At the r²SCAN level, LiNi2Sn (space group Fm-3m) shows a net magnetic moment μ of 0.00 Bohr magnetons per atom.

At the r²SCAN level, LiZn<sub>2</sub>BO<sub>4</sub> (space group Pmn2<sub>1</sub>, orthorhombic) shows a net magnetic moment μ of 0.00 Bohr magnetons per atom.